Simulation summary

- MgCoNi (Imma, #74): DFT (r2SCAN) density 5.98 g/cm³, energy above competing phases 28 meV/atom, cohesive energy 3.75 eV/atom, states at Fermi level 0.52 per eV per atom
- V2RhC (P63/mmc, #194): DFT (r2SCAN) resistivity at 300 K of a square wire 8 nm wide in r2SCAN, with any correction for spin-orbit coupling 29.3 μΩ cm, Drude lifetime of the electrons at 300 K in r2SCAN, with any correction for spin-orbit coupling 10.6 fs, phonon-limited resistivity at 77 K by Ziman's formula in r2SCAN, with any correction for spin-orbit coupling 2.38 μΩ cm, plasma energy in r2SCAN 4.45 eV, rise of the phonon-limited resistivity with temperature at 300 K in r2SCAN, with any correction for spin-orbit coupling 0.405 % per K, ratio of the highest to the lowest resistivity by direction in r2SCAN, with any correction for spin-orbit coupling 1.57
- RbAs (P212121, #19): derived from AMSET without the carriers' screening of phonons (r2SCAN's bands fitted to HSE06's, with spin-orbit coupling), and from the phonons' Boltzmann equation (r2SCAN) peak figure of merit with holes at 600 K for the lattice scaled from 300 K 0.676
- MgSbO3 (R3, #146): DFT (r2SCAN) formation energy -1.99 eV per atom